MgZnGaAl3O8 in R3m was studied in MACE-MPA-0 (machine-learned potential), where its enthalpy of formation equals -2.74 eV per atom.
A sheet of HfZrSn2Se8 was studied in DFT-PBEsol, where its work function φ equals 5.85 eV.
BiSb3SeTe5 in Imm2 (+1.5% biaxial strain in the (001) plane, other dimensions held) was studied in DFT-PBEsol, where its calculated Eg equals 0.00 eV.
Ge3Si5 in Cm (+3% [100] uniaxial strain) was studied in DFT (LDA), where its calculated Eg equals 0.19 eV.
Within WC, eta-AuSn4 in Ccce is found to have a near-Fermi-level density of states (DOS, window half-width ≈ 0.2 eV) of 0.454 states/eV per atom.
Cd4S3Se in R3m was studied in Stillinger-Weber (force field), where its V/N equals 25.5 Å^3/atom.
Within PET-OMAD-S (machine-learned potential), Cs3BiSbBr9 in P3m1 (+2.4% [1-100] uniaxial strain) is found to have a strain energy per atom of 0.838 meV per atom and a tension-positive uniaxial stress of 0.288 GPa.
Within MS2, a 2D form of ZrSnS4 is found to have an E_vac − E_CBM of 6.17 eV.
AlBN2 in R3m was studied in PET-MAD-S 1.6+D3(BJ) (machine-learned potential), where its V/N equals 8.1 Å^3/atom.
Within rev-vdW-DF2, Hf3SSe5 in R3 (+1% isotropic strain within the (0001) plane) is found to have a V/N of 24.8 Å^3/atom.
FeCoNi in P3m1 was studied in DFT-PBEsol, where its V/N equals 10.6 Å^3/atom.
SnSiO4 in Pc (+2% isotropic strain within the (001) plane) was studied in TPSS (remark: doubtful), where its directionally averaged hole effective mass (harmonic mean) equals 4.093 m_0.